When Li2SnMoO6 (R-3) (under biaxial strain of -1.5% in the (0001) plane) is calculated with LDA, the energy relative to the unstrained cell is 3.709 meV/atom and the mean in-plane stress, positive in tension is -3.616 GPa.